DFT results

compound, functional, remark, n-SBH [eV], p-SBH [eV]
"W₅Si₃(101)/trigonal SiO₂(101̄0) interface, fit 3", r²SCAN+rVV10 with HSE06 band edges, this method failed a lab check: a barrier's change between two metals on one substrate, 3.35, 4.51
PrPt₂(100)/NdS₂(100) interface, r²SCAN+rVV10 with HSE06 band edges, this method failed a lab check: a barrier's change between two metals on one substrate; 4f levels left out, -0.293, 1.31
"Im-3m W(111) on P63/mmc YSF(0001), fit 2", r²SCAN+rVV10 with HSE06 band edges, this method failed a lab check: a barrier's change between two metals on one substrate, 0.559, 2.97
1L-SnSe/CoSi₂(111) interface, r²SCAN+rVV10 with HSE06 band edges, "the sheet didn't stay whole; this method failed a lab check: a barrier's change between two contacts, against spectra", 1.01, 0.537